First-principles data

We ran rMS-RPBEl on Mg₄RhPd₂Au intermetallic (R3̄m) and found that its D(E) averaged from about 0.4 eV below to about 0.4 eV above E_F is 0.359 states/eV per atom.

We ran r2SCAN+SOC on a neutral missing Si atom (next to 2 Hf, 9 Si and 3 Ti) in Hf₂TiNbSi₈ (hafnium titanium niobium silicide) (C222) (36-atom cell) and found that its D(E) averaged from about 0.4 eV below to about 0.4 eV above E_F is 0.346 states/eV per atom.

When Sn substituting for Pt (site 1 of 2) in Pt2Al (Pnma) (1 in 16) is calculated with r2SCAN-L, the D(E) averaged from about 0.4 eV below to about 0.4 eV above E_F is 0.301 states/eV per atom.

We ran HSE on a Sn dopant on an As site in Rh₆SrGeAs₃ (P6̄m2) (1 in 9) and found that its D(E) averaged from about 0.4 eV below to about 0.4 eV above E_F is 0.335 states/eV per atom.

We ran GGA-PBEsol on a neutral missing B atom (3-fold site) in Ti₂NbB₄ (titanium niobium boride) (Immm) (35-atom cell) and found that its D(E) averaged from about 0.4 eV below to about 0.4 eV above E_F is 0.384 states/eV per atom.

We ran vdW-DF2 on a Sb dopant on a Ge site in La₂Rh₃Ge (lanthanum rhodium germanide) (P6₃/mmc) (1 in 6) and found that its D(E) averaged from about 0.4 eV below to about 0.4 eV above E_F is 0.685 states/eV per atom.

When a neutral Pd-on-Si antisite in SrMgPdSi₂ (strontium magnesium palladium silicide) (I4̄m2) (25-atom cell) is calculated with GGA-PBEsol, the D(E) averaged from about 0.4 eV below to about 0.4 eV above E_F is 0.400 states/eV per atom.

We ran rVV10 on a neutral missing S atom (site 7 of 7) in W₃TaS₇Te (P3m1) (36-atom cell) and found that its D(E) averaged from about 0.4 eV below to about 0.4 eV above E_F is 0.182 states/eV per atom.